Simulation summary

The reaction Ru(EtCp)* + H2 → RuH(EtCp)* + H* (with that H on an atom that held the fragment) on β-Si3N4(0001) with 6.0 OH and 6.0 NH per nm², carrying the product of O-H* + Ru(EtCp)2 → O-Ru(EtCp)* + EtCpH (1.50 nm² cell) was studied in r2SCAN+rVV10 (remark: not checked against measurements; includes a rearrangement of the surface; the slab has a lower form), where its activation barrier (from the adsorbed state) equals 0.98 eV.
Within r2SCAN+rVV10, SiMe2(NMe2)2 adsorbed on bare cubic TaN(100), distorted (coverage 0.65 per nm², intact) (remark: partly dissociated, with a bond stretched by over 18%; the thin slab distorts; the surface is metastable, as it has a lower form) is found to have a net Bader charge on the adsorbate of 0.08 e and a work function change on adsorption of -0.59 eV.
Within r2SCAN ΔSCF on r2SCAN+rVV10 geometries, a Zr atom (bonded to 4 Cl, and to 2 O of the surface) of intact adsorbed ZrCl4 on low-cristobalite SiO2 (101) facet terminated by single silanols at 4.9/nm² (θ = 0.61 nm⁻²) (remark: not checked against measurements; less sure for a transition metal in a compound) is found to have a core-level Zr 3d5/2 binding-energy shift (relative to Zr bonded to 4 Cl in gaseous ZrCl4) of -1.20 eV, an initial-state part of the Zr 3d5/2 shift (relative to Zr bonded to 4 Cl in gaseous ZrCl4) of -0.48 eV and a final-state (screening) part of the Zr 3d5/2 shift (relative to Zr bonded to 4 Cl in gaseous ZrCl4) of -0.72 eV.
the gas-phase reaction Bi(NHtBu)3 → Bi(NH2)(NHtBu)2 + Me2C=CH2 was studied in transition-state theory on PBE0-D3(BJ) (remark: not checked against measurements), where its log10 of the high-pressure rate constant in s⁻¹ (200 °C) equals -14.3, its log10 of the high-pressure rate constant in s⁻¹ (300 °C) equals -9.4 and its log10 of the high-pressure rate constant in s⁻¹ (400 °C) equals -5.9.
Within ωB97M-V/SMD//B3LYP-D4, the aqueous reaction H3PO4 + Ti(OH)3(OTi(OH)3) → Ti(OH)3(OP(O)(OH)2) + Ti(OH)4 (undissociated molecules at 1 mol/L in pure water, no explicit solvent) (remark: checked against only a few measurements) is found to have a Gibbs energy of reaction at 25 °C of -0.7 kJ/mol and an electronic energy of reaction of 4.1 kJ/mol.
Within one-shot HSE06 on r2SCAN+rVV10 orbitals and geometries, a polar o-phase (Pca21) Hf0.5Zr0.5O2 (110) film with 8 layers of metal ions and vacuum on both sides (polar axis: c, ordering: alternate Hf and Zr planes, adsorbate loading per face: 5 H2O per 37 Å²) (remark: not checked against measurements) is found to have an energy relative to the bulk monoclinic (P21/c) phase and free H2O at 0 K of -132.2 meV per cation and an energy of the crystal that it was cut from relative to the bulk monoclinic (P21/c) phase of 66.7 meV per cation.
the gas-phase dissociative ionization e⁻ + AlMe2(NHtBu) → AlMe(NHtBu) + CH3⁺ + 2 e⁻ was studied in B2GP-PLYP-D3(BJ)//ωB97X-D3(BJ) (remark: not checked against measurements), where its thermochemical threshold energy at 0 K equals 13.24 eV.
the gas-phase ion-pair formation e⁻ + Si(OMe)3(OiPr) → Si(OMe)3⁻ + OiPr⁺ (rearranged) + e⁻ was studied in PBE0-D3(BJ)//ωB97X-D3(BJ) (remark: not checked against measurements), where its thermochemical threshold energy at 0 K equals 9.47 eV.
Within PBE0-D3(BJ)//ωB97X-D3(BJ), the gas-phase ion-pair formation e⁻ + SnCl3(OSiMe3) → SnCl2(OSiMe3)⁺ (rearranged) + Cl⁻ + e⁻ (remark: not checked against measurements) is found to have a thermochemical threshold energy at 0 K of 6.81 eV.
the gas-phase reaction ZnMe(O2CH) → ZnHMe + CO2 was studied in transition-state theory on r2SCAN-D4//PBE0-D3(BJ) (remark: not checked against measurements), where its log10 of the high-pressure rate constant in s⁻¹ (200 °C) equals -0.3, its log10 of the high-pressure rate constant in s⁻¹ (300 °C) equals 2.2 and its log10 of the high-pressure rate constant in s⁻¹ (400 °C) equals 3.9.
the isolated neutral Be–Kr diatomic system (lowest state found, classical two-body scattering using the repulsive portion of V(R), COM collision energy) was studied in scalar-relativistic Hartree-Fock (remark: not checked against measurements), where its momentum-transfer cross section (at 100 eV) equals 2.40 Å², its momentum-transfer cross section (at 300 eV) equals 1.18 Å², its momentum-transfer cross section (at 1000 eV) equals 0.496 Å² and its momentum-transfer cross section (at 3000 eV) equals 0.187 Å².
Within ωB97X-D3(BJ), the gas-phase protolysis Ti(CH3)Cl3 + HCl → TiCl4 + CH4 is found to have an activation entropy at 298 K and 1 bar (from separated reactants, singlet path) of -148.6 J/(mol K) and a zero-point contribution to the activation enthalpy (from separated reactants, singlet path) of 3.0 kJ/mol.
Within HSE06 on r2SCAN geometries, an O atom (bonded to 1 Ga and 2 Zn; 3.23 Å from the defect) at interstitial H (charge -1; as H on metal; nearest metals Zn at 1.7 Å, Zn at 1.7 Å, Ga at 3.3 Å, Zn at 3.5 Å and In at 3.7 Å) in amorphous InGaZnO4 with a low mass density of 5.53 g cm⁻³ (remark: such values missed their lab check; a learned potential made the glass; usually not the lowest form at this charge) is found to have a quadrupole coupling C_Q of ¹⁷O of 5.82 MHz.
the gas-phase reaction TiBr4 + CH3OH → Ti(CH3O)Br3 + HBr was studied in r2SCAN-D4//ωB97X-D3(BJ) (remark: the same calculation in ωB97M-V missed its lab check on transition metals' reaction enthalpies), where its reaction enthalpy at 298 K equals -18.6 kJ/mol.
Within r2SCAN+rVV10, one Pt atom on free-standing pristine monolayer GaSe (where it lands, in a periodic sheet of 64 atoms) is found to have a highest filled level relative to the vacuum (on the atom's side) of -5.76 eV and a lowest empty level relative to the vacuum (on the atom's side) of -3.88 eV.
Within transition-state theory with Eckart tunneling on ωB97M-V//ωB97X-D3(BJ) (ωB97X-V for some structures), MoF5 + Si2H6 → MoHF4 + SiH3SiH2F (gas-phase ligand exchange) (remark: not checked against measurements) is found to have a log10 of the reaction probability per collision (100 °C, high-pressure limit) of -11.3, a log10 of the reaction probability per collision (200 °C, high-pressure limit) of -10.0, a log10 of the reaction probability per collision (300 °C, high-pressure limit) of -9.2 and a log10 of the reaction probability per collision (400 °C, high-pressure limit) of -8.5.
Within PBEsol, t-phase ZrO2 (space group P42/nmc) with 12.5 cation% Gd and 12.5 cation% Ta (unstressed, disorder represented by a single Zr24Gd4Ta4O64 quasirandom cell) (remark: not checked against measurements) is found to have a mean optical permittivity of 5.50.
Within ωB97M-V//ωB97X-D3(BJ), gaseous PdCp (name: (cyclopentadienyl)palladium) is found to have a C 2p share of the extra electron's orbital in the rearranged anion of 46 %, a Pd 4d share of the extra electron's orbital in the rearranged anion of 43 %, a Pd 5s share of the extra electron's orbital in the rearranged anion of 7 %, a share of the extra electron's orbital in the rearranged anion that lies outside the free atoms' occupied shells of 4 % and a root-mean-square radius of the extra electron's orbital in the rearranged anion of 2.0 Å.
The etch reaction InF3(s) + 2 CH4(g) → InF(CH3)2(g) + 2 HF(g) of bulk solid phase of InF3 [R-3c] was studied in RPBE//r2SCAN+rVV10 (remark: only r2SCAN+rVV10 has a lab check's verdict), where its overall reaction energy per atom removed equals 3.25 eV.
The etch step CH3Cl(g) → CH3 (on 1 O) + Cl (on 1 Zr) (CH3Cl breaking its C-Cl bond) on pristine monoclinic ZrO2(-111) (1.33 nm² slab cell) was studied in transition-state theory on r2SCAN+rVV10 (remark: not checked against measurements), where its log10 of the rate of crossing the barrier in s⁻¹ (from the gas at 1 Torr, per free site, 250 °C) equals -4.9, its log10 of the rate of crossing the barrier in s⁻¹ (from the gas at 1 Torr, per free site, 600 °C) equals -2.0, its log10 of the rate constant of crossing the barrier in s⁻¹ (from the adsorbed state, 25 °C) equals -10.9, its log10 of the rate constant of crossing the barrier in s⁻¹ (from the adsorbed state, 250 °C) equals -0.8 and its log10 of the rate constant of crossing the barrier in s⁻¹ (from the adsorbed state, 600 °C) equals 4.7.
Within RPBE//r2SCAN+rVV10, the reaction Ga* + 3 F* + 3 Hacac(g) → Ga vacancy + Ga(acac)3(g) + 3 HF(g) at a top Ga atom (originally bonded to 5 F) on five-coordinate site of GaF3(01-12) (2.01 nm² slab cell) (remark: r2SCAN+rVV10 missed its lab check on which materials etch) is found to have an overall reaction energy per atom removed of 2.12 eV.
Within ωB97M-V//ωB97X-D3(BJ), the gas-phase dissociative electron attachment e⁻ + BMe(OMe)2 → BMe(OMe)⁻ + OCH3 (remark: not checked against measurements) is found to have a thermochemical threshold energy at 0 K of 5.55 eV.
Within ωB97M-V//ωB97X-D3(BJ), the gas-phase dissociation PdCp(allyl)⁺ → PdCp + allyl⁺ (remark: not checked against measurements; far from the other functionals; a structure keeps a stray imaginary mode) is found to have a dissociation energy at 0 K of 3.89 eV.
Within scalar-relativistic MP2, an isolated pair of neutral Pd and La atoms (lowest electronic state found, head-on collision, by centre-of-mass energy) (remark: not checked against measurements) is found to have a distance of closest approach (at 1 eV) of 1.800 Å, a distance of closest approach (at 3 eV) of 1.742 Å, a distance of closest approach (at 10 eV) of 1.617 Å, a distance of closest approach (at 30 eV) of 1.437 Å, a distance of closest approach (at 100 eV) of 1.197 Å and a distance of closest approach (at 300 eV) of 0.973 Å.